silver bismuth sulfide (R-3m, #166), N substituting for S (N_S)
functional: HSE06
(0/-) level relative to the valence band maximum: 0.00 eV
(0/-) level's depth below the conduction band minimum: 1.11 eV

monoclinic gallium(III) oxide, complex of the H interstitial and C substituting for O (H_i–C_O)
functional: HSE06
remark: shallow levels aren't counted
lowest stable q: -1 e

LaSiBO5 (P31), Al on Si's site
functional: r2SCAN with HSE06 band edges
remark: further charges may be stable
spectral width of the emission at T = 300 K (e⁻ capture, initial q = 0): 0.74 eV

Bi2OS2 (P4/nmm, #129), interstitial O (O_i), at the allowed chemical potentials that minimize its formation energy
functional: r2SCAN+rVV10 with HSE06 band edges
midgap formation energy: 1.56 eV

MnP-type iron monophosphide (Pnma, #62), (1 0 1) facet, terminated by P over P and 2 Fe
functional: r2SCAN
directionally averaged tensile surface stress: 1.2 N/m

BaSb2Se4 (P2_1/c, #14), F substituting for Se (F_Se), site multiplicity 4, Wyckoff letter e, coordinates 0.23 0.16 0.57
functional: r2SCAN+rVV10 with HSE06 band edges
zero-phonon line (ZPL) for electron capture at q = 0: 1.00 eV
lattice reorganization energy λ (e⁻ capture, initial q = 0): 0.58 eV
average phonon energy for electron capture in charge state 0: 11 meV
lower limit of the Huang-Rhys parameter for electron capture at q = 0: 51.0
classical barrier for electron capture by multiphonon emission at a center of charge 0: 0.07 eV
photoluminescence peak energy for radiative recombination of a conduction-band electron with the defect in charge state 0: 0.41 eV

Sc11Nb3O24 (P1, #1), H interstitial (H_i), at the allowed chemical potentials that minimize its formation energy
functional: r2SCAN with HSE06 band edges
midgap formation energy: 0.32 eV

monoclinic hafnia (P2_1/c, #14), complex of the N interstitial and Nb substituting for Hf (N_i–Nb_Hf)
functional: PBE0
remark: Nb_Hf–N_i can rearrange into a lower defect; N_i(-3) can rearrange into a lower defect; the host may rearrange around N_i(-3); N_i can rearrange into a lower defect
Eb (positive means attraction) for Nb_Hf′ + N_i′′′ → (Nb_Hf-N_i)′′′′: -0.18 eV

Gd11Y5O24 (C2, #5), (1 1 0) facet, terminated by GdO3 over 2 Gd and YO3, from the bulk band edges
functional: r2SCAN
E_vac − E_VBM: 4.8 eV

Ba4Nb2TeO12 (R3m, #160), N substituting for O (N_O), 9b site (0.17, 0.83, 0.33)
functional: r2SCAN with HSE06 band edges
(3+/2+) level relative to the valence band maximum: 0.28 eV
(3+/2+) level's depth below the conduction band minimum: 4.15 eV
(2+/+) level relative to the valence band maximum: 1.05 eV
(2+/+) level's depth below the conduction band minimum: 3.38 eV
(+/0) level relative to the valence band maximum: 1.30 eV
(+/0) level's depth below the conduction band minimum: 3.13 eV

ZnInCrS4 (Imma), (121) surface, ending in half a plane of S over half a plane of Cr, half a plane of S and S
functional: r2SCAN
energy of occupied surface states above the valence band maximum: 0.64 eV
directionally averaged tensile surface stress: 0.5 N/m

Ba2TeF2 (I4/mmm, #139), (1 0 3) facet, terminated by F over Ba, from the bulk band edges
functional: HSE06
E_vac − E_VBM: 4.1 eV

MnTiO4 (P21/c), (010) surface, ending in 2 O over MnTi
functional: r2SCAN+U
magnetic moment within the atomic spheres of the uppermost Mn atoms: 2.47 μ_B

Cu3NbSeS3 (R3m, #160), (11-20) facet, terminated by half a plane of Cu2S2 over CuNbSeS, from the bulk band edges
functional: r2SCAN
E_vac − E_VBM: 4.9 eV

MgCu4Sn (F-43m, #216), (1 1 1) facet, terminated by half a plane of Sn over Cu and, on the other side, terminated by half a plane of Sn over 3 Cu
functional: r2SCAN
averaged surface energy E_surf: 1.44 J m-2
azimuthally averaged mean surface stress (tensile > 0): 0.9 N/m

cassiterite (tin dioxide), complex of Ga substituting for Sn and Ga substituting for Sn (Ga_Sn–Ga_Sn)
functional: HSE06
remark: the host may rearrange around Ga_Sn–Ga_Sn(+1); shallow levels aren't counted
highest thermodynamically stable charge state: 1 e

MgZnO2 (Pmc21), Cl on O's site, site 2a at 0 0.16 0.62
functional: HSE06
(+/0) level relative to the valence band maximum: 3.77 eV
(+/0) level's depth below the conduction band minimum: 0.08 eV

BaYCuTe2Se (Cmcm, #63), missing Te atom (V_Te), at the allowed chemical potentials that minimize its formation energy
functional: r2SCAN+rVV10 with HSE06 band edges
remark: further charges may be stable
formation energy in the +2 charge state with the Fermi level at the valence band maximum: 1.58 eV
formation energy in the +1 charge state with the Fermi level at the valence band maximum: 2.35 eV
formation energy in the 0 charge state with the Fermi level at the valence band maximum: 3.17 eV

Sr4Nb2O9 (P63/m), Ti on Nb's site
functional: r2SCAN with HSE06 band edges
remark: further charges may be stable
spectral width of the emission at T = 300 K (e⁻ capture, initial q = 0): 0.74 eV

FeSeS (Pmn2_1, #31), (0 0 1) facet, terminated by S over Fe, from the bulk band edges
functional: HSE06
electron affinity χ: 4.7 eV

Y3ONS2 (C2/m, #12), Zr substituting for Y (Zr_Y), most favourable growth environment for this defect, position 4i, (x, y, z) = (0.39, 0, 0.06)
functional: r2SCAN with HSE06 band edges
remark: further charges may be stable
midgap formation energy: -0.20 eV

rock-salt magnesium oxide, diffusion of interstitial F, q=-1
functional: RPA+ on HSE06's orbitals
remark: this method missed its lab check
three-dimensional diffusion barrier: 0.84 eV

ullmannite-type PdSbS (P213), (210) surface, ending in S (out of Sb2S2) over half a plane of Pd, Sb2S (out of Sb2S2) and Pd
functional: r2SCAN
Δz of surface S (positive away from the slab center): -0.09 angstrom

ZnS (F-43m), N migration by the interstitial mechanism, zinc-blende, charge -1
functional: HSE06
three-dimensional migration energy: 1.66 eV

Ca3Cu (Cmcm, #63)
functional: r2SCAN+rVV10
ΔEf: 0.0 eV atom⁻¹

α-quartz SiO2 (P3221), As on Si's site next to Zr on Si's site
functional: r2SCAN
metastable (+/0) level relative to the valence band maximum: 3.31 eV

μ-Mo6Fe7, (10-11) facet, terminated by Mo over Fe
functional: r2SCAN
directionally averaged tensile surface stress: 1.1 N/m

Ca2Zr7O16 (R-3), neutral Ca vacancy, Ca-rich
functional: r2SCAN
total moment difference (final − initial): 0.0 μ_B

Mg4ZrAg (P4/mmm, #123), (1 0 0) facet, terminated by Mg2Zr over Mg2Ag
functional: r2SCAN
work function Φ: 3.3 eV

Bi2MgO4 (C2/m, #12), missing Mg atom (V_Mg), at the allowed chemical potentials that minimize its formation energy
functional: r2SCAN with HSE06 band edges
formation energy in the +4 charge state with the Fermi level at the valence band maximum: 1.70 eV
formation energy in the +3 charge state with the Fermi level at the valence band maximum: 1.37 eV
formation energy in the +1 charge state with the Fermi level at the valence band maximum: 2.24 eV
formation energy in the -2 charge state with the Fermi level at the valence band maximum: 4.35 eV

C5H5AgClN3O3 (P21212), N vacancy, site 4c at 0.07 0.65 0.17
functional: r2SCAN+rVV10 with HSE06 band edges
no. of unpaired electrons for defect charge +1: 0.00
no. of unpaired electrons for defect charge 0: 1
no. of unpaired electrons for defect charge -1: 0.00

CaZrGeO5 (P-1, #2), (1 1 0) facet, terminated by 2 O over O, from the bulk band edges
functional: HSE06
E_vac − E_VBM: 8.1 eV